Si(111) with one H on each top Si atom, etch step (*Si)SiCl3 + HCl(g) → *SiH + SiCl4(g) (HCl breaking the last Si-Si back bond), 1.15 nm² surface cell; transition-state theory on ωB97M-V//r2SCAN+rVV10 (remark: r2SCAN+rVV10 missed its lab check on barriers); log10 of the gas-surface reaction rate per open site in s⁻¹ at 1 Torr and 25 °C, gas phase as the initial state -34.2; log10 of the gas-surface reaction rate per open site in s⁻¹ at 1 Torr and 250 °C, gas phase as the initial state -18.4; log10 of the gas-surface reaction rate per open site in s⁻¹ at 1 Torr and 600 °C, gas phase as the initial state -9.9; log10 of the rate coefficient in s⁻¹ for crossing the activation barrier from the adsorbed state, 25 °C -28.3; log10 of the rate coefficient in s⁻¹ for crossing the activation barrier from the adsorbed state, 250 °C -11.3
Cl-terminated Si(001)-(2×1), reaction PH3(g) + Cl* → PH2* + HCl(g) (exchange with a surface group; the two bonds swap partners) at a surface Ge atom next to Si, 2.36 nm² surface cell; transition-state theory on ωB97M-V//r2SCAN+rVV10 with a CCSD(T) cluster correction (remark: not checked against measurements); common logarithm of the barrier-crossing frequency per free site, in s⁻¹, from the gas at 1 Torr and 400 °C -2.9; common logarithm of the barrier-crossing frequency per free site, in s⁻¹, from the gas at 1 Torr and 600 °C -1.7; common logarithm of the barrier-crossing frequency per free site, in s⁻¹, from the gas at 1 Torr and 800 °C -0.9; common logarithm of the barrier-crossing frequency per free site, in s⁻¹, from the gas at 1 Torr and 1000 °C -0.3
clean Ge(111)-2×2 with adatoms, reaction BH3(g) → BH2* + H* (dissociative adsorption; BH2 goes to the Ge rest atom and H to the Ge adatom) at an adatom and the nearest rest atom (bare Ge and bare Ge), 1.66 nm² cell; transition-state theory on r2SCAN+rVV10 (remark: this method missed its lab check on barriers; other bonds change too); common logarithm of the barrier-crossing frequency per free site, in s⁻¹, from the gas at 1 Torr and 400 °C 3.9; common logarithm of the barrier-crossing frequency per free site, in s⁻¹, from the gas at 1 Torr and 500 °C 3.8; lg(k/s⁻¹), adsorbed state → TS, at 300 °C 3.4; lg(k/s⁻¹), adsorbed state → TS, at 400 °C 4.7; lg(k/s⁻¹), adsorbed state → TS, at 500 °C 5.6
hydroxylated α-cristobalite SiO2(101) surface with a single-silanol density of 4.9 OH/nm², etch step (*O)2(*S)SiF + H2O(g) → (*O)(*S)SiF(OH) + *OH (H2O breaking the Si-O back bond; S in place of one of the site's O neighbours), 1.63 nm² surface cell; transition-state theory on ωB97M-V//r2SCAN+rVV10 (remark: r2SCAN+rVV10 missed its lab check on barriers); log10 of the gas-surface reaction rate per open site in s⁻¹ at 1 Torr and 25 °C, gas phase as the initial state -20.0; log10 of the gas-surface reaction rate per open site in s⁻¹ at 1 Torr and 250 °C, gas phase as the initial state -10.7; log10 of the gas-surface reaction rate per open site in s⁻¹ at 1 Torr and 600 °C, gas phase as the initial state -5.6; log10 of the rate coefficient in s⁻¹ for crossing the activation barrier from the adsorbed state, 25 °C -18.9; log10 of the rate coefficient in s⁻¹ for crossing the activation barrier from the adsorbed state, 250 °C -5.8; log10 of the rate coefficient in s⁻¹ for crossing the activation barrier from the adsorbed state, 600 °C 1.2